{"formula": "Ca6N3ICl2", "sg": "P-3m1, #164", "xc": "r²SCAN", "⟨V_Bader⟩(Ca) [Å³]": 13.3, "⟨V_Bader⟩(N) [Å³]": 21.8, "⟨V_Bader⟩(I) [Å³]": 38.6, "⟨V_Bader⟩(Cl) [Å³]": 29.3}